orthorhombic CdZnSb2 (space group No. 29), temperature: 300 | r²SCAN+rVV10 | lattice thermal conductivity κ_L in the c direction at 300 K from the phonon BTE with the r2SCAN functional 1.42 W m⁻¹ K⁻¹
rhombohedral Li2BiSbO6 (space group No. 146) | DFT-r2SCAN | net spin moment 0.0 μB per atom
cubic Bi2Ta3Te5 (space group No. 217) | r²SCAN+rVV10 | enthalpy of formation -0.3 eV atom⁻¹
rhombohedral KBiSe2 (space group No. 166) | DFT-HSE06 | hole density-of-states effective mass (HSE06) 10.30 m_e | electron density-of-states effective mass (HSE06) 0.32 m_e | hole Fermi surface complexity factor (HSE06) 19.1 | m_h* in the lightest direction (HSE06) 1.01 m_e | m_h* in the heaviest direction (HSE06) 10.74 m_e | minimum vertical separation between the two highest valence bands near the VBM (HSE06) 0.44 eV
triclinic Y4Si3H4Br4F10(001) surface (space group No. 2) | DFT-r2SCAN | surface energy σ 0.0 J/m^2
orthorhombic Ac3AsSe2 (space group No. 71) | r²SCAN+rVV10 | calculated E_gap 0.0 eV
rhombohedral Si4BC4P (space group No. 160) | r²SCAN+rVV10 | shear modulus 191 GPa | modulus of elasticity 441 GPa
monoclinic NaCa2Y2AsS4(31-2) surface (space group No. 12) | r²SCAN+rVV10 | surface energy σ 0.7 J/m^2